DFT results

According to MACE-MPA-0 (machine-learned potential), the (010) facet of AcBr2I [Cmcm] (12.2 Å thin film) has a surface energy of 0.01 J/m².
At the DFT-PBEsol level, the (100) surface of BaCaTe4 [P4/nbm] (13.8 Å film) shows a surface energy of 0.45 J/m².
According to DFT-PBEsol, the (010) facet of Sn6SSe5 [C2/m] (6.3 Å thin film) has a surface energy of 0.53 J/m².
At the DFT-r2SCAN level, the (100) facet of Ga3IrCa [I4mm] (4.2 Å thin film) shows a surface energy of 1.02 J/m².
At the DFT-r2SCAN level, the (11-20) facet of SnInCu [R-3m] (8.9 Å thin film) shows a surface energy of 0.62 J/m².
At the r²SCAN+rVV10 level, the (11-20) facet of Ni2PtSi3 [R3m] (3.7 Å thin film) (remark: doubtful: it includes the strain energy of another functional's geometry) shows a surface energy of 1.68 J/m².
According to r²SCAN+SOC, the (110) facet of Al4Ru5Nb [P4/mmm] (8.6 Å thin film) (remark: doubtful: it includes the strain energy of another functional's geometry) has a surface energy of 2.43 J/m².
According to DFT-r2SCAN, the (110) facet of Bi2Sn2Au3 [C2/m] (8.1 Å thin film) has a surface energy of 0.46 J/m².
According to PET-OMAD-S (machine-learned potential), the (100) facet of Al2Ga2InP5 [I-4m2] (3.9 Å thin film) has a surface energy of 0.73 J/m².
At the HSE12 level, the (010) facet of NiPdPt2Fe2 [Cm] (3.8 Å thin film) (remark: doubtful: it includes the strain energy of another functional's geometry) shows a surface energy of 1.85 J/m².
According to PET-OMat-S (machine-learned potential), the (010) facet of Al4Ni2ScCa [Amm2] (8.0 Å thin film) has a surface energy of 1.38 J/m².
According to DFT-HSE06, the (101) facet of Co5GeSi4 [P4/m] (9.7 Å thin film) (remark: doubtful: it includes the strain energy of another functional's geometry) has a surface energy of 1.45 J/m².